Calculations on a monoclinic ordered InP0.5Sb0.5(1 0 0) slab (C2) (4.4-Å-thick slab) with DFT (PBEsol) yield a calculated bandgap energy of 1.41 eV. Calculations on rhombohedral Ba1 F6 Os1 (R-3m) with HLE16 yield a calculated maximum gap around the Fermi energy of 1.437 eV and a calculated E_LUMO − E_HOMO of 0.399 eV. Calculations on cubic Cs2 H6 Pd1 (Fm-3m) with PBEsol+DMFT yield a max. long-lived d moment (PM state) of 0.028 Bohr magnetons and a largest equal-time local magnetic moment of any d shell of 0.832 Bohr magnetons. With DFT (PBEsol), we obtain for a film with its surfaces parallel to the (11-20) planes of Br6 Cr1 Mg1 Rb1 (roughly 10 Å in thickness, outermost Br sites occupied by I) a largest on-site spin moment of 2.860 Bohr magnetons.